DFT results

- bare (111)-oriented aluminum surface, surface Al atom (bonded to 9 Al, and to Hf of the adsorbate; 0.1 Å above the adsorbate-free surface's top heavy atom; one of 2 alike) beside intact adsorbed Hf(NEtMe)4, coverage 0.69 × 10¹⁴ cm⁻²: PBEsol ΔSCF on r2SCAN+rVV10 geometries (remark: its lab check passed, but had no case like this) binding energy of the Al 2p3/2 photoemission line (zero at the Fermi level, calibrated using one measured line) 72.55 eV, Al 2p3/2 core-level shift with respect to the substrate line -0.10 eV
- hydroxylated α-Al<sub>2</sub>O<sub>3</sub>(0001) surface with 15.3 bridging OH groups per nm², Al atom (bonded to 3 H and N, and to O of the surface) of intact adsorbed AlH3(NMe3), coverage 0.73 × 10¹⁴ cm⁻²: r2SCAN ΔSCF on r2SCAN+rVV10 geometries (remark: its lab check passed, but had no case like this; its calibration, in a metal, may not carry over) BE(Al 2p3/2) relative to E<sub>vac</sub> of the surface prior to adsorption (single-line experimental calibration) 77.40 eV